- Ni2Cu3Al3 (space group P-62m), Zn substituting for Al, substitution level 1/9: r²SCAN electronic DOS in a window of about ±0.4 eV centered on the Fermi energy 0.317 states/eV per atom
- In5AlAs3Sb3 (space group Amm2), neutral vacancy on the In sublattice (5-fold site), 24-site supercell: PBEsol electronic DOS in a window of about ±0.4 eV centered on the Fermi energy 0.383 states/eV per atom